Calculated properties

revTPSS predicts that a neutral Si vacancy (site 8 of 8) in GeSi11 (Fmm2) (36-atom cell, Ge-rich) (remark: doubtful: it includes the strain energy of another functional's geometry) has an energy of formation of 3.4 eV.
HSE06 hybrid DFT gives MgHfPtPd (F4̄3m) a DOS within ~0.4 eV of E_F of 0.436 states/eV per atom.
r2SCAN meta-GGA predicts that Hg₃Zn₂Te₅(112̄0) surface (R3m) (thickness t = 4.5 Å) has a VBM depth below vacuum of 5.4 eV.
r2SCAN+SOC predicts that MoGeSi(100) surface (P4/nmm) (thickness t = 5.1 Å) has a WF of 4.5 eV.
r2SCAN meta-GGA gives a (101̄0) thin film of K₂AlF₆ (~10 Å thick, indexed on the ordered crystal's axes, outermost K replaced by Cs) a WF of 6.7 eV.
r2SCAN meta-GGA predicts that Cu replacing Pt (Cu_Pt) (site 1 of 4) in La₃YPt₈ (Cm) (1/24 substitution) has a unit cell dimension a of 9.550 Å, a b of 5.511 Å, a lattice constant c of 9.460 Å, an average distance from the impurity site to the 6 nearest atoms of 2.641 Å and a relative variation of the volume per atom of -0.411 %.
r2SCAN meta-GGA gives Ge replacing In (Ge_In) (site 1 of 2) in Y₃Sc₃In₂N₈ (Pm) (1/4 substitution) a substitution energy of 1.3 eV.
DFT (PBEsol) predicts that Cd replacing Mg (Cd_Mg) in MgMoPt₆ (P4/mmm) (1/4 substitution) has a DOS within ~0.4 eV of E_F of 0.684 states/eV per atom.
PET-OMat-S (machine-learned potential) predicts that UPdIn (P6̄2m) has a V/N of 22 Å^3/atom.
DFT (PBEsol) predicts that Cs₂AgAuCl₂Br₄ (I4/mmm) has an E_form of -1.1 eV per atom.
HSE06 hybrid DFT predicts that a (110) film of NbRh2Al (about 8 Å thick) has a calculated VBM–CBM gap of 0.0 eV.
DFT (PBEsol) predicts that Sr₂Cu (Pnma) has an E_form of 0.0 eV per atom.
HSE03 predicts that Pd₈Al₂Sb(100) surface (C2/m) (thickness t = 6.6 Å) (remark: doubtful: it includes the strain energy of another functional's geometry) has a surface energy per unit area of 1.6 J/m2.
PBEsol+DMFT gives a (110) thin film of Hf₂MnRh (ca. 9 Å thick, outermost manganese exchanged for iridium) a maximum PM-phase persistent d-shell moment of 0.250 μB, a largest instantaneous d-shell magnetic moment of 1.842 μB and a quasi-particle mass in units of the bare band mass of 1.088.
DFT (PBEsol) gives a neutral Ag antisite on the Cu site (Ag_Cu) in Au₄AgCu₂ (Pbam) (28-atom simulation cell, with respect to the elemental phases) an energy of formation of 0.3 eV.
HSE06 hybrid DFT gives the neutral Rb self-interstitial (Rbᵢ) in Rb₄AuBr₃ (Cmmm) (32-atom simulation cell) a calculated widest gap in the density of states around E_F of 3.427 eV, a calculated E_LUMO − E_HOMO of 0.230 eV, a total spin magnetic moment of the cell of 1 μB and a maximum local spin moment of 0.043 μB.
DFT (PBEsol) gives wurtzite cadmium(II) oxide(112̄0) surface (thickness t = 3.6 Å) an average distance from each atom to its closest neighbor of 2.097 Å, a film thickness (nucleus to nucleus) of 1.875 Å and a closest atom–atom distance of 2.097 Å.
AK13 gives a neutral N-site vacancy (V_N) (next to 2 Ga, 1 Mg and 1 Sn) in MgGaSnN₃ (Cc) (36-atom simulation cell) a calculated widest gap in the density of states around E_F of 2.336 eV and a calculated E_LUMO − E_HOMO of 0.000 eV.
vdW-DF-cx gives a nanosheet of CaMgP₂Se₆ (R3) (3 monolayers) an electron effective mass m* of 0.49 m_0.
r2SCAN meta-GGA gives FePb₂ (I4/mcm) a DOS within ~0.4 eV of E_F of 0.576 states/eV per atom, a spin polarization P close to the Fermi level of -34.83 % and a maximum local spin moment of 3.002 μB.
DFT (PBEsol) predicts that NiCu₈Ga₆(0001) surface (R3̄) (thickness t = 9.9 Å) has a DOS within ~0.2 eV of E_F of 0.352 states/eV per atom.
MEAM (force field) predicts that the (100) surface of Fe2Co2Ni (I4mm) (7.4 Å film) has a surface energy per unit area of 2.2 J/m2.
r2SCAN meta-GGA gives Mg₂NbPd₃(110) surface (P4/mmm) (thickness t = 10.3 Å) a surface energy per unit area of 1.5 J/m2.
r2SCAN+D3(BJ) gives Ni5AsTeSe (Cmcm) a calculated density of 7.890 g/cm^3, an average distance from each atom to its closest neighbor of 2.373 Å, a unit cell dimension a of 5.153 Å, a b of 18.07 Å, a lattice constant c of 5.199 Å and a mean bond length at the Se site for 4-fold coordination of 2.316 Å.